First-principles data

[r2SCAN+rVV10//rev-vdW-DF2] reaction Rh(EtCp)(chd)* → Rh(cyclo[C(CHCH3)CHCHCHCH])(chd)* + H* on Rh(111), chd: 1,3-cyclohexadiene (remark: the same calculation in rev-vdW-DF2 missed its lab check; the slab's lower magnetic state isn't used): forward barrier Ea,fwd, referenced to the adsorbed reactant = 0.32 eV, transition-state level on the energy profile, with the gas-phase reactant as zero = -1.59 eV
[RPBE//rev-vdW-DF2] surface reaction CH2CHCH2* → CH2CHCH* + H* on the Si-terminated PtSi(011) surface (axes b < a < c): forward barrier Ea,fwd, referenced to the adsorbed reactant = 1.05 eV